First-principles data

Calculations on a (010)-oriented surface of HfZrTiN3 (Imm2, No. 44) (t_film = 8.9 Å) with PBEsol yield a surface energy per unit area of 1.62 J/m².
With vdW-DF-cx, we obtain for a (110)-oriented surface of FeCo2Ni (P4/mmm, No. 123) (t_film = 5.2 Å) (remark: doubtful: it includes the strain energy of another functional's geometry) a surface energy per unit area of 2.94 J/m².
Calculations on a (100)-oriented surface of rubidium trisulfide (Rb2S3) (Cmc21, No. 36) (t_film = 3.7 Å) with PBE (remark: doubtful: it includes the strain energy of another functional's geometry) yield a surface energy per unit area of 0.32 J/m².
With PBE, we obtain for a (0001)-oriented surface of ilmenite-type MnNiO3 (R-3, No. 148) (t_film = 13.7 Å) (remark: not the ground state; doubtful) a surface energy per unit area of 0.26 J/m².